Simulation summary

| Compound | Space group | Theory | Incompressibility [GPa] |
|---|---|---|---|
| SrAg₂SeTe | P3m1 | PET-OMAD-S (machine-learned potential) | 48 |
| LaZnSi | I4₁md | PBEsol | 83 |
| MgScCuZn | F-43m | PET-MAD-S 1.6 (machine-learned potential) | 75 |
| K₄Li₄SeS₃ | I4mm | PBEsol | 29 |
| AuCu4 | I4/m | EAM (force field) | 103 |
| Ba2HfS4 | I4/mmm | PBEsol | 64 |
| Tl₂SCl₆ | Immm | PBEsol | 20 |
| HfIrAu₂ | P4/mmm | PET-OMAD-S (machine-learned potential) | 206 |
| Rb₂SrPb₂Se₄ | C2/m | SevenNet-l3i5 (machine-learned potential) | 16 |
| LaPt2In2B | P4/mmm | PET-OMat-S (machine-learned potential) | 107 |
| Be₄CdTe₅ | I-4m2 | PET-OMAD-S (machine-learned potential) | 55 |
| In₄Al₂PBi₅ | P3m1 | PBEsol | 40 |
| Bi₄Sb₂S₃ | P-3m1 | rVV10 | 43 |
| BaIn₂O₄ | I4₁/amd | SevenNet-l3i5 (machine-learned potential) | 106 |
| Gd₂Ni₂GeSi | P-6m2 | PBEsol | 85 |
| Y₄Si₂N | I4/mmm | PET-OMAD-S (machine-learned potential) | 86 |